Simulation summary

formula  case  theory  remark  result
amorphous SiO2 of ordinary density, built by bond switching  one H2 molecule, at one cell's bottleneck, in a ring of 8 Si and 8 O atoms, centred 2.12 Å from the nearest atom of the undisturbed glass, closest contact H to O 2.41 Å  transition-state theory on r2SCAN+rVV10  this method missed its lab check on average over such films; the glass is a bond-switching model; uncertain by an order of magnitude or more; this model of silica is too open, and so too permeable  log10 of that cell's dilute-gas permeability in mol/(m s Pa) at 25 °C -19.1; log10 of that cell's dilute-gas permeability in mol/(m s Pa) at 200 °C -16.7; log10 of that cell's dilute-gas permeability in mol/(m s Pa) at 400 °C -15.4; log10 of that cell's dilute-gas permeability in mol/(m s Pa) at 900 °C -14.0
organosilicate glass (SiCOH) with one methyl group to three Si (modelled as Si30C10O55H30)  one HCl molecule, at one cell's bottleneck, in a ring of 13 Si and 13 O atoms, centred 1.07 Å from the nearest atom of the undisturbed glass, closest contact H to O 1.76 Å  transition-state theory on r2SCAN+rVV10  not checked against measurements; the glass is a bond-switching model; one of the path's saddles is unconfirmed, so the barrier may be too low; the top is approximate, as no saddle converged; uncertain by an order of magnitude or more; a real film may be far more permeable  log10 of that cell's dilute-gas permeability in mol/(m s Pa) at 200 °C -18.2; log10 of that cell's dilute-gas permeability in mol/(m s Pa) at 400 °C -17.2
fluorosilicate glass (SiOF) with 7% F (modelled as Si36F8O68)  one HCl molecule, at one cell's bottleneck, in a ring of 8 Si and 8 O atoms, centred 2.35 Å from the nearest atom of the undisturbed glass, closest contact H to O 1.61 Å  transition-state theory on r2SCAN+rVV10  not checked against measurements; the glass is a bond-switching model; uncertain by an order of magnitude or more; a real film may be far more permeable  log10 of that cell's dilute-gas permeability in mol/(m s Pa) at 200 °C -20.4; log10 of that cell's dilute-gas permeability in mol/(m s Pa) at 400 °C -18.9; log10 of that cell's dilute-gas permeability in mol/(m s Pa) at 900 °C -17.2
a-SiOCN (11 at.% H, Si₄₀O₄₀N₁₈C₁₀H₁₄ supercell)  one H2O molecule  transition-state theory on rev-vdW-DF2 on r2SCAN+rVV10 geometries  not checked against measurements; the glass is a bond-switching model; may hold only below about 10^1 Pa; for the intact gas, which may also react with the glass; uncertain by an order of magnitude or more; a real film may be far more permeable; in some cells the top is approximate, as no saddle converged  median log10 gas permeability over 5 cells (mol·m⁻¹·s⁻¹·Pa⁻¹, dilute limit, 25 °C) -19.6
OSG (SiCOH) with a Si-CH₂-Si to Si-O-Si ratio of 1:3 (Si₃₂C₁₆O₄₈H₃₂ cell)  one He atom, at one cell's bottleneck, in a ring of 8 Si, 2 C and 6 O atoms, centred 2.17 Å from the nearest atom of the undisturbed glass, closest contact He to H 2.20 Å  transition-state theory on r2SCAN+rVV10  not checked against measurements; the glass is a bond-switching model; uncertain by an order of magnitude or more; a real film may be far more permeable  log10 of that cell's dilute-gas permeability in mol/(m s Pa) at 25 °C -16.9; log10 of that cell's dilute-gas permeability in mol/(m s Pa) at 200 °C -15.5; log10 of that cell's dilute-gas permeability in mol/(m s Pa) at 400 °C -14.8
OH-containing amorphous SiO₂ (OH/Si molar ratio 1/6, cell composition Si₃₆O₇₅H₆)  one H2O molecule  transition-state theory on r2SCAN+rVV10  not checked against measurements; the glass is a bond-switching model; may hold only below about 10^1 Pa; uncertain by an order of magnitude or more; a real film may be far more permeable; in some cells a lower path may be missing  median log10 gas permeability over 5 cells (mol·m⁻¹·s⁻¹·Pa⁻¹, dilute limit, 25 °C) -18.7
phosphosilicate glass with one P to eight Si (modelled as Si32P4O74)  one NH3 molecule, at one cell's bottleneck, in a ring of 8 Si, 1 P and 9 O atoms, centred 1.62 Å from the nearest atom of the undisturbed glass, closest contact N to Si 1.88 Å  transition-state theory on r2SCAN+rVV10  not checked against measurements; the glass is a bond-switching model; may hold only below about 10^3 Pa; a lower path may be missing; uncertain by an order of magnitude or more; a real film may be far more permeable  log10 of that cell's dilute-gas permeability in mol/(m s Pa) at 25 °C -24.1
organosilicate glass (SiCOH) in porous form (methyl:Si = 2:3, cell formula Si₂₇C₁₈O₄₅H₅₄)  one HCl molecule, at one cell's bottleneck, centred 2.63 Å from the nearest atom of the undisturbed glass, closest contact H to O 2.56 Å  transition-state theory on r2SCAN+rVV10  not checked against measurements; the glass is a bond-switching model; may hold only below about 10^5 Pa; a lower path may be missing; uncertain by an order of magnitude or more; a real film may be far more permeable  log10 of that cell's dilute-gas permeability in mol/(m s Pa) at 25 °C -10.6
a-SiCN:H with 39 at.% H (modeled as Si₃₆N₂₂C₂₈H₅₄)  one H2O molecule  transition-state theory on PBE0-D3(BJ) on r2SCAN+rVV10 geometries  not checked against measurements; the glass is a bond-switching model; may hold only below about 10^3 Pa; for the intact gas, which may also react with the glass; uncertain by an order of magnitude or more; a real film may be far more permeable  median log10 gas permeability over 5 cells (mol·m⁻¹·s⁻¹·Pa⁻¹, dilute limit, 25 °C) -16.5
amorphous silicon oxycarbide with 9% C and no H (modelled as Si42C10O64)  one Ne atom  transition-state theory on r2SCAN+rVV10  not checked against measurements; the glass is a bond-switching model; uncertain by an order of magnitude or more; a real film may be far more permeable; in some cells the top is approximate, as no saddle converged  median log10 gas permeability over 5 cells (mol·m⁻¹·s⁻¹·Pa⁻¹, dilute limit, 25 °C) -16.5; median log10 gas permeability over 5 cells (mol·m⁻¹·s⁻¹·Pa⁻¹, dilute limit, 200 °C) -15.4; median log10 gas permeability over 5 cells (mol·m⁻¹·s⁻¹·Pa⁻¹, dilute limit, 400 °C) -14.9; median log10 gas permeability over 5 cells (mol·m⁻¹·s⁻¹·Pa⁻¹, dilute limit, 900 °C) -14.2
a-Ta₂O₅  one H2O molecule  transition-state theory on r2SCAN+rVV10  not checked against measurements; a learned potential made the glass; may hold only below about 10^-4 Pa; for the intact gas, which may also react with the glass; uncertain by an order of magnitude or more; a real film may be far more permeable; in some cells a lower path may be missing, or the top is approximate, as no saddle converged, or the gas reacts beyond the saddle, or one of the path's saddles is unconfirmed, so the barrier may be too low  median log10 gas permeability over 5 cells (mol·m⁻¹·s⁻¹·Pa⁻¹, dilute limit, 25 °C) -32.8
amorphous hydrogenated silicon carbide (a-SiC:H) containing 42 at.% hydrogen (Si₄₀C₄₄H₆₀ model)  one H2 molecule  transition-state theory on r2SCAN on r2SCAN+rVV10 geometries  not checked against measurements; the glass is a bond-switching model; uncertain by an order of magnitude or more; a real film may be far more permeable  median log10 gas permeability over 5 cells (mol·m⁻¹·s⁻¹·Pa⁻¹, dilute limit, 25 °C) -29.0; median log10 gas permeability over 5 cells (mol·m⁻¹·s⁻¹·Pa⁻¹, dilute limit, 200 °C) -23.1; median log10 gas permeability over 5 cells (mol·m⁻¹·s⁻¹·Pa⁻¹, dilute limit, 400 °C) -20.1
B/P co-doped amorphous silica (3 B and 2 P per 14 Si, Si₂₈B₆P₄O₇₅ supercell)  one HCl molecule  transition-state theory on PBE0-D3(BJ) on r2SCAN+rVV10 geometries  not checked against measurements; the glass is a bond-switching model; for the intact gas, which may also react with the glass; uncertain by an order of magnitude or more; a real film may be far more permeable; in some cells the gas reacts beyond the saddle, or the top is approximate, as no saddle converged  median log10 gas permeability over 5 cells (mol·m⁻¹·s⁻¹·Pa⁻¹, dilute limit, 200 °C) -27.0; median log10 gas permeability over 5 cells (mol·m⁻¹·s⁻¹·Pa⁻¹, dilute limit, 400 °C) -23.5; median log10 gas permeability over 5 cells (mol·m⁻¹·s⁻¹·Pa⁻¹, dilute limit, 900 °C) -20.0
amorphous SiBCN with 8% H (modelled as Si28B24N54C8H10)  one Kr atom, at one cell's bottleneck, in a ring of 5 Si, 2 B, 2 C and 5 N atoms, centred 1.85 Å from the nearest atom of the undisturbed glass, closest contact Kr to B 2.52 Å  transition-state theory on r2SCAN+rVV10  not checked against measurements; the glass is a bond-switching model; may hold only below about 10^5 Pa; uncertain by an order of magnitude or more; a real film may be far more permeable  log10 of that cell's dilute-gas permeability in mol/(m s Pa) at 25 °C -48.8
hydrogenated a-C containing 36 atom % H (C₉₆H₅₄ supercell)  one triplet O2 molecule  transition-state theory on PBE0-D3(BJ) on r2SCAN+rVV10 geometries  not checked against measurements; the glass is a bond-switching model; the search can miss sites where the gas takes an electron or reacts; uncertain by an order of magnitude or more; a real film may be far more permeable; in some cells a lower path may be missing, or another electronic state may be lower, or the top is approximate, as no saddle converged  median log10 gas permeability over 5 cells (mol·m⁻¹·s⁻¹·Pa⁻¹, dilute limit, 200 °C) -32.1; median log10 gas permeability over 5 cells (mol·m⁻¹·s⁻¹·Pa⁻¹, dilute limit, 400 °C) -27.0
carbon-doped oxide (SiCOH) with one CH3 per Si (amorphous Si₂₂C₂₂O₃₃H₆₆ model)  one Ne atom, at one cell's bottleneck, centred 1.28 Å from the nearest atom of the undisturbed glass, closest contact Ne to H 2.22 Å  transition-state theory on r2SCAN+rVV10  not checked against measurements; the glass is a bond-switching model; uncertain by an order of magnitude or more; a real film may be far more permeable  log10 of that cell's dilute-gas permeability in mol/(m s Pa) at 25 °C -17.4; log10 of that cell's dilute-gas permeability in mol/(m s Pa) at 200 °C -15.9; log10 of that cell's dilute-gas permeability in mol/(m s Pa) at 400 °C -15.1